Simulation summary

When Ge on Al's site next to Ge on Al's site in alpha-Al2O3 (R-3c) (charge -1, spin 1/2, about C1 symmetry, nucleus: O with 3 Al at 1.85 to 1.98 Å and 1 Ge at 2.14 Å, 2.14 Å from the atom with the most spin) is calculated with DFT-HSE06 (remark: this charge is never the stable one), the principal component of A(¹⁷O) with the smallest absolute value is -33.6 MHz, the principal component of A(¹⁷O) with the second-largest magnitude is -33.7 MHz, the ¹⁷O principal hyperfine coupling constant (largest in magnitude) is -58.2 MHz and the core spin-polarisation contribution to A_iso(¹⁷O) is 6.00 MHz. We ran DFT-HSE06 on Ti_Hf–Si_Hf in orthorhombic HfO2 (Pca2_1) (charge -3, spin 3/2, about C1 symmetry, nucleus: O with 1 Si at 1.67 Å, 1 Hf at 2.11 Å and 1 Ti at 2.20 Å, 2.2 Å from the atom with the most spin) (remark: a state with opposed spins is lower; the ground state is unsure; the electron may be partly the host's own) and found that its principal component of A(¹⁷O) with the smallest absolute value is -10.4 MHz, its principal component of A(¹⁷O) with the second-largest magnitude is -10.6 MHz, its ¹⁷O principal hyperfine coupling constant (largest in magnitude) is -19.4 MHz and its core spin-polarisation contribution to A_iso(¹⁷O) is 2.33 MHz. We ran DFT-HSE06 on O_i–Si_Zr in monoclinic ZrO2 (P2_1/c) (charge +1, spin 1/2, about C1 symmetry, nucleus: O with 3 Zr at 2.05 to 2.12 Å, 2.54 Å from the atom with the most spin) and found that its principal component of A(¹⁷O) with the smallest absolute value is 1.04 MHz, its principal component of A(¹⁷O) with the second-largest magnitude is 1.57 MHz, its ¹⁷O principal hyperfine coupling constant (largest in magnitude) is -8.19 MHz and its core spin-polarisation contribution to A_iso(¹⁷O) is 2.25 MHz. When Ge on Ga's site next to Mg on Ga's site in beta-Ga2O3 (C2/m) (charge +1, spin 1/2, on the Ga site with 4 O at a mean 1.84 Å and the Ga site with 6 O at a mean 2.00 Å, about C1 symmetry, nucleus: O with 3 Ga at 1.91 to 2.04 Å, 2.34 Å from the atom with the most spin) is calculated with DFT-HSE06, the principal component of A(¹⁷O) with the smallest absolute value is -8.65 MHz, the principal component of A(¹⁷O) with the second-largest magnitude is -8.82 MHz, the ¹⁷O principal hyperfine coupling constant (largest in magnitude) is -196 MHz and the core spin-polarisation contribution to A_iso(¹⁷O) is 53.8 MHz.